reaction [Fe(H2O)6]³⁺ + CO3²⁻ ⇌ [Fe(HCO3)(OH)(H2O)4]⁺ + H2O in aqueous solution, ligand, in any protonation state: carbonate by LC-ωPBE-D3(BJ)/SMD//B3LYP-D4 with no outer waters (remark: the same calculation in ωB97M-V/SMD missed its lab check; the method's mean absolute error on like measurements is 8.8 log units) => log10 of the binding constant at 25 °C 33.7
wurtzite-type AlN with charge-balanced vacancy concentrations of 4.17% on the cation sublattice and 4.17% on the N sublattice, Al46N46 supercell, cell shape and volume relaxed to zero stress by r²SCAN+rVV10 (remark: this method missed its lab check) => electromechanical coupling kt² 7.8 %
CHNH2 adsorbed on the silicon-terminated (021) face of the C49 polymorph of TiSi2 (a axis shortest, b axis longest) by RPBE//rev-vdW-DF2 (remark: the same calculation in rev-vdW-DF2 missed its lab check) => formation energy (against CH4(g), NH3(g) and H2(g)) 1.74 eV
methylated amorphous SiO2 (a model of SiOCH), with 2.8 Si-CH3 and 1.4 OH per nm², carrying the product of O-H* + MoOCl4 → O-MoOCl3* + HCl, reaction MoOCl3* + H2 → MoHOCl2* + HCl, 1.45 nm² cell by HSE06-D3(BJ)//r²SCAN+rVV10 (remark: not checked against measurements; one patch of a glass that a learned potential made; the reference surface relaxed to a lower form; the slab may have a lower form) => activation barrier (from the adsorbed state) 1.20 eV, transition-state energy (relative to the separated reactants) 1.10 eV, reaction energy (from the separated reactants to the adsorbed products) 0.40 eV, reaction energy (from the separated reactants to the separated products) 0.64 eV, desorption energy of the gaseous product 0.23 eV